Computed values

With MACE-MPA-0 (machine-learned potential), we obtain for Ge$_2$As$_2$O (Cmc2$_1$) a bulk elastic modulus of 27 GPa.